transition state in the aqueous cleavage of the Si-N bond of Si(CH3)3-NHSiH3 (a cluster model of SiCN) by HF with H3O⁺, 3 further explicit waters, etchant at 1 mol/L, its parts already together, direct path with no adduct; at this point: Si-F forms, Si-N breaks and H transfer by B3LYP-D4/C-PCM → Si-N distance (bond to the leaving group) 1.952 Å, magnitude of the imaginary frequency 104 cm-1, Si-F distance (forming bond) 2.463 Å, angle between the forming bond and the bond to the leaving group 177 degrees
AsH3 adsorbed on α-cristobalite SiO2(101) with 4.9 single silanols per nm², coverage 0.61 per nm², intact by r²SCAN+rVV10 → deformation energy of the surface 0.04 eV, deformation energy of the adsorbate 0.01 eV, interaction energy of the deformed adsorbate and surface -0.34 eV, nonlocal dispersion term of the adsorption energy -0.13 eV, zero-point energy change on adsorption 0.04 eV, highest harmonic wavenumber of the adsorbate 2239 cm-1
gas-phase ligand exchange Pt(MeCp)(CH3)3 + AlCl3 → Pt(MeCp)(CH3)2Cl + Al(CH3)Cl2 by r²SCAN-D4//ωB97X-D3(BJ) (remark: not checked against measurements) → reaction enthalpy at 298 K 62.2 kJ/mol
isolated neutral S–Ba diatomic system, lowest electronic state identified by scalar-relativistic r²SCAN → highest occupied orbital energy (1.2 Å apart) -1.68 eV, highest occupied orbital energy (1.3 Å apart) -2.54 eV, highest occupied orbital energy (1.4 Å apart) -2.64 eV, highest occupied orbital energy (1.5 Å apart) -2.57 eV, highest occupied orbital energy (1.6 Å apart) -2.58 eV, highest occupied orbital energy (1.8 Å apart) -2.86 eV
bare anatase TiO2(101), etch step Cl2(g) → Cl (on 1 O) + Cl (on 1 Ti) (Cl2 breaking its Cl-Cl bond), simulation cell with a 1.16 nm² cross-section parallel to the surface by r²SCAN+rVV10 (remark: not checked against measurements) → activation barrier (from the adsorbed state) 0.77 eV, transition-state energy (relative to the separated reactants) 0.32 eV, reverse barrier 0.45 eV, overall barrier (largest rise from any state to a later one) 0.77 eV
W(110) (clean surface), MoCl5 adsorbed on a full inhibitor layer of HCOOH (bound by HCOOH → CHO2* + ½ H2; 7.4 per nm²), cell footprint 1.48 nm² by transition-state theory on optB88-vdW//r²SCAN+rVV10 (remark: not checked against measurements; with estimated vibrations) → Arrhenius activation energy of molecular desorption (400 °C) 1.75 eV, log10 of the rate constant of molecular desorption in s⁻¹ (250 °C) 0.8, log10 of the rate constant of molecular desorption in s⁻¹ (400 °C) 4.6, log10 of the rate constant of molecular desorption in s⁻¹ (550 °C) 7.0
Ru(0001) with 1.0×10¹⁴ cm⁻² Cl adsorbed on the terrace, etch step *RuO3 + *Cl → RuO3Cl(g) (the Ru is an adatom, and takes Cl from the terrace), simulation cell with a 1.01 nm² cross-section parallel to the surface by transition-state theory on rev-vdW-DF2//r²SCAN+rVV10 (remark: not checked against measurements; a higher saddle may lie on the way; a lower path may exist; a structure isn't fully relaxed; the products lie above the transition state) → log10 of the rate constant of crossing the barrier in s⁻¹ (25 °C) -3.5, log10 of the rate constant of crossing the barrier in s⁻¹ (250 °C) 3.8, log10 of the rate constant of crossing the barrier in s⁻¹ (600 °C) 7.7
reaction of adsorbed CoCl with adsorbed H to give adsorbed Co and adsorbed HCl on the Co/Si-terminated (110) surface of CoSi2 by optB88-vdW//rev-vdW-DF2 (remark: this method puts whole depositions too far uphill) → reaction energy (each species adsorbed separately) 0.51 eV
cubic TiSrO3 [Pm-3m], cubic perovskite structure, in tension along [111], other stresses relaxed by DFT (r2SCAN) (remark: this method missed its lab check; in r2SCAN the structure is unstable, or nearly so, even before it's strained; another distortion may set in much earlier; run without spin, though a magnetic state lies lower at the highest stress; earlier instabilities weren't tested) → ideal tensile strength (first peak of the true stress) 61.1 GPa
trigonal Al3Ni2 [P-3m1], vacancy-mediated Al self-diffusion jump, Al(1a) → Al(2d) jump, d = 2.88 Å, fractional displacement (0.33, 0.67, -0.35) by DFT (r2SCAN) (remark: not checked against measurements) → energy barrier 0.97 eV, energy barrier of the reverse jump 1.04 eV
tetragonal Sn2Au4K [I-4c2], DFT-r2SCAN optimised crystal structure by LAK + Boltzmann transport with a constant mean free path (remark: the same calculation in r2SCAN missed its lab check) → ordinary weak-field Hall coefficient at 295 K (negative if electron-like) (field along a) -3.53 ×10⁻¹⁰ m³/C, ordinary weak-field Hall coefficient at 295 K (negative if electron-like) (field along c) 9.64 ×10⁻¹⁰ m³/C, ordinary weak-field Hall coefficient at 295 K (negative if electron-like) (averaged over directions) 0.863 ×10⁻¹⁰ m³/C
antipolar orthorhombic Pbca Hf0.5Zr0.5O2 with a magnesium cation fraction of 9.38% and a compensating oxygen-vacancy concentration of 4.69% of O sites, fully relaxed, single Zr15Hf14Mg3O61 SQS by r²SCAN+rVV10 (remark: not checked against measurements) → shortest edge of the pseudocubic cell 5.026 Å, middle edge of the pseudocubic cell 5.080 Å, longest edge of the pseudocubic cell 5.181 Å
one-OH-one-H-per-dimer Si(100)-(2×1) with all OH on the same side of the row, after 1.7 nm⁻² of the OH is displaced by F, reaction OH(surface) + HF(g) → F(surface) + H2O(g), simulation cell with a 1.18 nm² cross-section parallel to the surface by RPBE//r²SCAN+rVV10 (remark: r2SCAN+rVV10 missed its lab check on metals) → mean reaction energy (from zero up to this coverage) -0.40 eV, mean reaction energy (from 0.8 per nm² up to this coverage) -0.40 eV
the third intermediate in the aqueous cleavage of the Si-O bond of Si(OH)F2-OSiH3 (a cluster model of SiO2) by NH2OH (by its O), 3 further explicit waters, etchant at 1 mol/L, associative path; at this point: adduct by ωB97M-V/SMD//B3LYP-D4 → Si-O Wiberg bond order (bond to the leaving group) 0.37, intrinsic atomic orbital charge on the central Si 1.89 e, intrinsic atomic orbital charge on the leaving O -0.83 e
cubic MgO [Fm-3m], Na hopping between interstitial positions, path: the lowest for long-range travel, charge +1 by DFT (r2SCAN) (remark: not checked against measurements) → migration barrier 0.34 eV
amorphous In-Ga-Zn oxide (In:Ga:Zn = 1:1:2), In atom (with a share of the trapped electrons; neighbours O at 2.14, 2.14 and 2.29 Å; nearest metal Zn at 2.63 Å; 3.89 Å from the defect) at interstitial H (charge -1; as a hydroxyl; nearest metals Zn at 2.3 Å, Zn at 2.4 Å, In at 2.5 Å, Zn at 2.8 Å and Zn at 3.1 Å) by DFT (r2SCAN) (remark: not checked against measurements; a learned potential made the glass; metals trap two of the electrons, and in HSE06 such forms are almost never as stable as charge +1; without the cell's charged background, about 0.2 eV higher per unit of positive charge; with the core hole its sign may differ) → initial-state In 1s binding-energy shift (relative to its element's mean in the defect-free film) 0.33 eV, initial-state In 1s binding-energy shift (relative to the same atom without the defect) 0.02 eV
gas-phase ligand-exchange reaction of MoO2F2 with SiH3N(CH3)2 to form MoO2(N(CH3)2)F and SiH3F by ωB97M-V//ωB97X-D3(BJ) (remark: not checked against measurements) → reaction enthalpy at 298 K -59.8 kJ/mol, Gibbs energy of reaction at 100 °C and 1 bar -55.4 kJ/mol, Gibbs energy of reaction at 200 °C and 1 bar -53.9 kJ/mol, Gibbs energy of reaction at 300 °C and 1 bar -52.3 kJ/mol, Gibbs energy of reaction at 400 °C and 1 bar -50.7 kJ/mol
cubic ZnS [F-43m], shear displacement of 1/2[1-10] across the (110) slip plane by PBEsol on r²SCAN geometries (remark: not checked against measurements) → unstable stacking fault energy (relaxed only along the normal) 1124 mJ/m²
ZrO2 (Pca2₁), (111) thin film under +2% epitaxial strain, equal biaxial, single-domain, Cartesian 1 along the longest lattice vector, 3 along +P with fluorite as the zero of polarization by DFT (LDA) (remark: not checked against measurements) → elastic constant C44 81 GPa, elastic constant C55 77 GPa, elastic constant C66 114 GPa
chlorine interstitial (Cl_i) in a-In-Ga-Zn-O with In:Ga:Zn = 2:3:1, EF − E_CBM = 0, Δμ = 0 with respect to ½Cl2 by DFT (r2SCAN) (remark: a learned potential made the glass; not checked against measurements) → standard deviation over sites of the formation energy (charge -1) 0.44 eV
cubic Ta [Im-3m], substrate-free layer, 0.48 nm thick, parallel to the (111) plane, 5-atomic-layer-thick film by PBEsol on rescaled r²SCAN geometries (remark: functionals differ widely on its moments) → density of states at the Fermi level 1.12 states/(eV atom)
formation of the loosely bound complex BCl2(NH3)⁻ and a free Cl atom by DEA to BCl3(NH3) in the gas phase by r²SCAN-D4//ωB97X-D3(BJ) (remark: not checked against measurements) → thermochemical threshold energy at 0 K 4.55 eV
the gas-phase reaction Zr(N(CH3)2)4 → Zr(CH3NCH2)(N(CH3)2)2 + HN(CH3)2 by ωB97M-V//PBE0-D3(BJ) (remark: this method missed its lab check on main-group barriers; the saddle lies below the separated products) → activation enthalpy at 298 K (one step) 149.2 kJ/mol
HfF4(100), reaction Hf* + 4 F* + 4 HBr(g) → Hf vacancy + HfBr4(g) + 4 HF(g) at a top Hf atom (originally bonded to 6 F), 1.52 nm² cell by r²SCAN+rVV10 (remark: this method missed its lab check on which materials etch) → overall reaction energy per atom removed 4.40 eV